First-principles data

formula	space group	functional	energy relative to the bcc structure [meV/atom]
Mo	Fm3̄m	MACE-MPA-0 (machine-learned potential)	421.0